Simulation summary

formula  symmetry  system  theory  remark  result
NO3Br  P212121  electrons  HSE06+SOC  -  thermoelectric power (TEP) at 300 K with doping of 1e+18 per cubic centimetre -645 uV/K; thermoelectric power (TEP) at 300 K with doping of 1e+19 per cubic centimetre -447 uV/K; thermoelectric power (TEP) at 300 K with doping of 1e+20 per cubic centimetre -252 uV/K; thermoelectric power (TEP) at 300 K with doping of 1e+21 per cubic centimetre -94 uV/K
spinel nickel germanate  -  absolute temperature 300 K  r2SCAN+U  -  frequency ω at which the normalized cumulative κL reaches 50% 76 cm-1; frequency ω at which the normalized cumulative κL reaches 90% 181 cm-1
half-Heusler TiIrAs  F-43m  -  DFT-r2SCAN  -  one-dimensional rms displacement of Ti atoms at 0 K 0.038 Å; one-dimensional rms displacement of Ir atoms at 0 K 0.028 Å; one-dimensional rms displacement of As atoms at 0 K 0.036 Å
stannite Ag2CdSnS4  -  -  r2SCAN+SOC  The undoped crystal's own electrons and holes change the coefficient by 10 μV/K or more up to 10¹⁸ per cm³ at 600 K and up to 10¹⁹ at 900 K, and the second set's often at heavier doping and lower temperature too. Those values, of which some even have their sign reversed, hang on the gap, and on giving electrons and holes the same relaxation time. r2SCAN usually makes a gap too narrow. HSE06 gives these bands a gap of 1.31 eV  intrinsic electrical conductivity divided by the relaxation time at 600 K 0.010 ×10¹⁸ per Ω m s; intrinsic electrical conductivity divided by the relaxation time at 900 K 0.15 ×10¹⁸ per Ω m s
Pd7P3  R-3  -  DFT-PBEsol  -  intraband plasma frequency Ωp 3.0 eV; square root of the mean-square Fermi velocity 0.37 ×10⁶ m/s; density of states at the Fermi level for both spins 0.34 per eV per atom; electron-phonon coupling strength 0.51; electron–phonon transport coupling constant λtr 0.53; median phonon energy weighted by α_tr²F(ω)/ω 8.8 meV
AgCuIn2Sn2S8  Imm2  electrons  HSE06+SOC  -  thermoelectric power (TEP) at 600 K with doping of 1e+18 per cubic centimetre -413 uV/K; thermoelectric power (TEP) at 600 K with doping of 1e+19 per cubic centimetre -232 uV/K; thermoelectric power (TEP) at 600 K with doping of 1e+20 per cubic centimetre -123 uV/K
orthorhombic CeScS3  Pnma  absolute temperature 300 K  DFT-r2SCAN  -  intragrain lattice thermal conductivity along a for a grain size of 100 nm 1.8 W/m·K; phonon thermal conductivity in the b direction inside one 100 nm grain 1.8 W/m·K; c-axis κph within one 100 nm crystallite 1.5 W/m·K
Ba2Ag2ZnO2Se2  Cmce  -  DFT-r2SCAN  -  average volume per atom 21 Å^3/atom
tetragonal potassium hypomanganate (K3MnO4)  I-42m  -  DFT-HSE06  -  ε∞ 2.65; refr. index 1.63; birefringence Δn 0.013; below-gap reflectance 0.057; high-frequency polarizability α∞ 12.4 Å³ per formula unit
tetragonal KCu4S3  P4/mmm  -  DFT-r2SCAN  -  ħω_p,a 2.6 eV; plasma frequency ωp along c 1.1 eV
monoclinic BiInS2  C2/m  -  r2SCAN+rVV10  -  Δa/a0 in percent at a ΔV/V0 of 1% 0.24; percent change in lattice parameter b per 1% change in volume 0.27; Δc/c0 in percent at a ΔV/V0 of 1% 0.50
monoclinic Sn2SeS  P21/m  -  r2SCAN+rVV10  -  upper limit of the phonon spectrum 270 cm-1; highest Γ-point LO phonon wavenumber 270 cm-1; average phonon frequency 128 cm-1; TD derived from the average phonon frequency 245 K; largest frequency gap in the phonon band structure 14 cm-1; zero-point energy correction 23.8 meV per atom